Q: What does PBEsol give for a neutral vacancy on the Mg sublattice (next to 10 Mg and 2 Ni) in Mg14 Ni1 Sn1 (P-6m2) (32-atom host supercell)?
A: The N(E) within ~0.4 eV of E_F is 0.383 states/eV per atom.

Q: What does LDA give for Ru1 Ta3 (P4/mmm)?
A: The N(E) within ~0.4 eV of E_F is 0.587 states/eV per atom.